First-principles data

amorphous Si3N4 with surface densities of 4.3 NH2 and 4.3 NH per nm², reaction N-H* + Ru(tmm)(CO)3 → N-Ru(CO)3(tmm·H)* (Ru(tmm)(CO)3 = tricarbonyl(trimethylenemethane)ruthenium) at a full inhibitor layer of 2,2,6,6-tetramethyl-3,5-heptanedione (enol) (bound by Hthd + NH2* → C11H19O2* + NH3; 1.7 per nm²), less one molecule per cell,, 1.16 nm² supercell, gas pressure 10 Pa; transition-state theory on rev-vdW-DF2//r2SCAN+rVV10 (remark: not checked against measurements; from a constrained structure, not a true saddle; its edge-sharing tetrahedra may be unusually reactive; one patch of a glass that a learned potential made; the reference layer relaxed to a lower form; the slab has a lower form; the true top may be higher; with estimated vibrations); Arrhenius activation energy of the reaction from the adsorbed state (250 °C) 1.09 eV; log10 of the rate constant of the reaction from the adsorbed state in s⁻¹ (250 °C) 2.6; log10 of the reverse rate constant in s⁻¹ (250 °C) 8.3; log10 of the forward rate per site in s⁻¹, ignoring the reverse reaction (250 °C) -5.8
the gas-phase silylation TiF4 + Si2H6 → Ti(SiH3)F3 + SiH3F; ωB97M-V//ωB97X-D3(BJ) (remark: not checked against measurements); reaction enthalpy at 298 K 60.2 kJ/mol; Gibbs energy of reaction at 100 °C and 1 bar 52.5 kJ/mol; Gibbs energy of reaction at 200 °C and 1 bar 51.0 kJ/mol; Gibbs energy of reaction at 300 °C and 1 bar 49.6 kJ/mol; Gibbs energy of reaction at 400 °C and 1 bar 48.3 kJ/mol
amorphous indium-zinc oxide (1:5 In:Zn), Zn atom (bonded to 4 O; to 5 O without the defect; 2.36 Å from the defect) at an O vacancy holding one H (charge -1; as H on metal; the missing O was bonded to 4 Zn; nearest metals Zn at 1.8 Å, Zn at 1.9 Å, Zn at 2.4 Å, Zn at 2.6 Å and Zn at 3.2 Å); HSE06 on r2SCAN geometries (remark: such values missed their lab check; a learned potential made the glass; it may ionize in a larger cell; metals trap two of the electrons, and in HSE06 such forms are almost never as stable as charge +1); quadrupole coupling C_Q of ⁶⁷Zn -18.3 MHz
an O vacancy with added H near the interface of Al2O3 on GaN(0001), 0.8 Å into the amorphous Al2O3 from interface 1, the Ga face, (0001), of GaN against Al2O3; r2SCAN (remark: one site in one model; a lower structure may be missing; not checked against measurements); binding energy (positive if bound) relative to a free H atom (Fermi level at mid-gap of GaN) 3.19 eV
dimerized Si(100)-(2×1) with one terminal Si-H bond per dimer atom, etch step (*Si)2(*SiH)SiCl + HF(g) → (*Si)2SiClF + *SiH2 (HF breaking the Si-Si dimer bond), 1.18 nm² slab model; r2SCAN+rVV10; change in the cell's outward dipole (at the transition state, from the surface before the step) 0.00 e Å; Hirshfeld charge of the reacting F atom (at the transition state) -0.11 e; Hirshfeld charge of the reacting H atom (at the transition state) 0.07 e; change in the cell's outward dipole (with the products adsorbed, from the surface before the step) 0.00 e Å
reaction Rh(cod)(Cp)* → Rh(cyclo[CH2CH2CHCHCH2CHCHCH])(Cp)* + H* on Rh(111) precovered with 1.3 (Cp) per nm², 1.57 nm² cell, cod: 1,5-cyclooctadiene; harmonic transition-state theory on rev-vdW-DF2 (remark: this method missed its lab check on clean surfaces' barriers; may be too fast, as any rise to the separated fragments isn't counted); log10 of the forward rate constant in s⁻¹ (200 °C) 6.9; log10 of the forward rate constant in s⁻¹ (300 °C) 8.0; log10 of the forward rate constant in s⁻¹ (400 °C) 8.8
bare C54 TiSi2(001) surface, reaction MoO2Cl2 → MoO2Cl* + Cl* at a full inhibitor layer of butanethiol (bound by BuSH → C4H9S* + H*; 5.1 per nm²), less one molecule per cell,, slab cell with a surface area of 1.57 nm²; rev-vdW-DF2//r2SCAN+rVV10 (remark: not checked against measurements; other bonds change too; the slab has a lower form); reaction energy (from the separated reactants to the adsorbed products) -2.08 eV
clean tungsten (110) surface, reaction HfCp(NMe2)3 → C11H22HfN3* + H* (by C-H scission; HfCp(NMe2)3 = (cyclopentadienyl)tris(dimethylamido)hafnium) at a full inhibitor layer of N,N-dimethylaniline (bound by PhNMe2 → C8H10N* + ½ H2; 2.0 per nm²), 1.48 nm² supercell, gas pressure 10 Pa; transition-state theory on r2SCAN+rVV10 (remark: not checked against measurements; a product has no bond to the surface, and might desorb; with estimated vibrations); log10 of the reverse rate constant in s⁻¹ (250 °C) 4.5